Calculated properties

cleavage of the Si–N bond of SiF2-NH in cyclic SiF2NH(SiH2NH)3, a cluster model for silicon nitride, by aqueous OH⁻, with 3 extra explicit water molecules and 1 M etchant, via an associative route / r2SCAN-D4/SMD//B3LYP-D4 (remark: this method missed its lab check; ωB97M-V's Si-N barriers are far below those from measured etch rates) / Gibbs energy barrier at 25 °C (largest rise from the reactants or any minimum reached first): 52.9 kJ/mol / log10 of the Eyring rate per bond in s⁻¹ (25 °C, 1 mol/L of etchant): 3.5
the aqueous cleavage of the Sn-N bond of Sn(OH)3-NHSn(OH)3 (a cluster model of the oxidised surface of a nitride of Sn) by HF2⁻, 3 further explicit waters, etchant at 1 mol/L, a path on which the metal first binds the new group / PBE0-D3(BJ)/SMD//B3LYP-D4 (remark: this method missed its lab check; the metal has fewer neighbors than in many solids, so may react far more easily than its film; the metal may hold too few waters; ωB97M-V's barriers on metals are below measured ones; forms with a further bridge, which can be much lower, were left out) / Gibbs energy barrier at 25 °C (largest rise from the reactants or any minimum reached first): 70.7 kJ/mol / log10 of the Eyring rate per bond in s⁻¹ (25 °C, 1 mol/L of etchant): 0.4
the aqueous cleavage of the Ge-Ge bond of GeH2-Ge on an edge of a ten-atom cage cut from germanium and capped with H, as on a (100) face (a cluster model of germanium) by water, 3 further explicit waters, in pure water, an alternative to the lowest path found, direct path with no adduct / ωB97M-V/C-PCM//B3LYP-D4 (remark: this method missed its lab check; rough, as a constrained structure stands in for a saddle; ωB97M-V's barriers for Ge and SiGe are far above those from measured etch rates) / Gibbs energy barrier at 25 °C (largest rise from the reactants or any minimum reached first): 175.0 kJ/mol
the aqueous cleavage of the Cd-Se bond of Cd(OH)(H2O)2-SeH (a cluster model of CdSe) by HBr, 3 further explicit waters, etchant at 1 mol/L, its parts already together, a path on which the metal first binds the new group / PBE0-D3(BJ)/SMD//B3LYP-D4 (remark: this method missed its lab check; the metal has fewer neighbors than in many solids, so may react far more easily than its film; the metal may hold too few waters; ωB97M-V's barriers on metals are below measured ones) / Gibbs energy barrier at 25 °C (largest rise from the reactants or any minimum reached first): 59.8 kJ/mol / log10 of the Eyring rate per bond in s⁻¹ (25 °C, 1 mol/L of preassociated etchant): 2.3
Sn-O bond breaking by HF(aq) plus H3O⁺(aq) in SnO2 modeled as a Sn(OH)F2-OSn(OH)3 cluster, with 3 extra waters treated explicitly, 1 mol L⁻¹ preassembled etchant, metal first coordinates the incoming group / ωB97M-V/SMD//B3LYP-D4 (remark: this method missed its lab check; the metal has fewer neighbors than in many solids, so may react far more easily than its film; the metal may hold too few waters; ωB97M-V's barriers on metals are below measured ones; forms with a further bridge, which can be much lower, were left out) / Gibbs energy barrier at 25 °C (largest rise from the reactants or any minimum reached first): 66.5 kJ/mol / log10 of the Eyring rate per bond in s⁻¹ (25 °C, 1 mol/L of preassociated etchant): 1.1
the aqueous cleavage of the Ge-Ge bond of GeH2(GeH3)-GeH3 (a cluster model of germanium) by water, 2 further explicit waters, in pure water, an alternative to the lowest path found, direct path with no adduct / PBE0-D3(BJ)/SMD//B3LYP-D4 (remark: this method missed its lab check; rough, as a constrained structure stands in for a saddle; ωB97M-V's barriers for Ge and SiGe are far above those from measured etch rates) / Gibbs energy barrier at 25 °C (largest rise from the reactants or any minimum reached first): 180.4 kJ/mol
HF-mediated cleavage of the Si–N bond in the Si-rich SiN_x cluster Si(SiH3)3–NHSiH3 in aqueous solution, with 3 extra explicit water molecules and 1 M etchant, via an associative route / LC-ωPBE-D3(BJ)/SMD//B3LYP-D4 (remark: this method missed its lab check; ωB97M-V's Si-N barriers are far below those from measured etch rates) / Gibbs energy barrier at 25 °C (largest rise from the reactants or any minimum reached first): 58.4 kJ/mol / log10 of the Eyring rate per bond in s⁻¹ (25 °C, 1 mol/L of etchant): 2.6
the aqueous cleavage of the Si-O bond of Si(C6H5)(OH)2-OSiH3 (a cluster model of a low-k film or a silane's monolayer) by acid hydrolysis with H3O⁺, 3 further explicit waters, etchant at 1 mol/L, an alternative to the lowest path found, direct path with no adduct / PBE0-D3(BJ)/SMD//B3LYP-D4 (remark: this method missed its lab check; probably too high, as the hydronium must stay beside the bond) / Gibbs energy barrier at 25 °C (largest rise from the reactants or any minimum reached first): 88.6 kJ/mol